* NaSb (space group P21/c): DFT (PBE) calculated bandgap 0.4 eV; vs measured: band gap = 0.82 eV
* NaNbO3 (space group R3c), (11-20) surface, 8.1 Å film: DFT (PBE) EA 4.3 eV
* cubic ZrCu₂Cd intermetallic (space group Fm-3m, #225), (110) surface plane, film thickness 6.8 Å: PW91 work function 4.1 eV
* orthorhombic hafnium tin oxide (HfSnO₄) (space group Cmmm, #65): DFT (PBEsol) volume per atom 12 Å³/atom
* orthorhombic zinc gallium aluminum oxide (ZnGaAlO₄) (space group Imma, #74), Li at the Zn position (Li_Zn), substitution level 1/4: r2SCAN meta-GGA total spin magnetic moment of the cell 1 μ_B, highest spin magnetic moment among all atomic sites 0.124 μ_B
* rhombohedral yttrium sesquioxide (space group R-3c, #167), neutral Li in an interstitial position (Liᵢ), 30-atom supercell: DFT-LDA total spin magnetic moment of the cell 1 μ_B, highest spin magnetic moment among all atomic sites 0.069 μ_B
* thortveitite-type scandium pyrosilicate: SevenNet-0+D3(BJ) (machine-learned potential) E_f -3.3 eV/atom
* rhombohedral tin arsenide (Sn₄As₃) (space group R-3m, #166): r2SCAN meta-GGA (remark: doubtful: it includes the strain energy of another functional's geometry) E_f -0.1 eV/atom
* trigonal MoSi₃C₄(11-20) surface (space group P3m1, #156), film thickness 6.2 Å: PET-OMAD-S (machine-learned potential) specific surface energy 2.4 J/m^2
* tetragonal SnSiO₄(100) surface (space group P-42₁m, #113), film thickness 9.1 Å: PW91 calculated minimum direct band gap 1.863 eV
* tetragonal Zn₂MgAs₂P₄ (space group P-42m, #111): DFT (PBEsol) density of electronic states g(E) within roughly 0.4 eV on either side of the Fermi level 0.251 states/eV per atom
* trigonal In₃AsSb₂ (space group P3m1, #156), neutral Sb-on-In antisite defect (Sb_In) (next to 4 Sb), pure-element reservoirs, 24-atom supercell: PET-OMat-S (machine-learned potential) ΔEf 1.1 eV